Crystal; Case; Functional; Remark; ε(+2/+1) − E_VBM, 4H-SiC [eV]
V_O near the nitrided SiO₂/polar-face 4H-SiC interface; d = 5.4 Å into a-SiO₂ from interface #2, 4H-SiC(0001̄) (C face)/SiO₂ (nitrided), site CN = 2 (to Si); r²SCAN; "one site in one model; one charge is only metastable; the carrier is trapped on other atoms nearby; its rebonding leaves an atom further out short of a bond; not converged with the cell's size; the same calculation in HSE06 missed its lab check"; -0.06